Na3GaSe3 (sodium gallium selenide) [P2_1/c, monoclinic] by r²SCAN+rVV10 => incompressibility 25 GPa
Sn2Ag3GeTe6 [C2/m, monoclinic] by r²SCAN+rVV10 => incompressibility 61 GPa